Ni9Si4B2 (space group I-42m, No. 121) / r2SCAN meta-GGA / average interband contribution to Im(ε) in the 800–2500 nm range: 30
SmPd2As2 (space group I4/mmm) / r2SCAN meta-GGA / average interband contribution to Im(ε) in the 800–2500 nm range: 32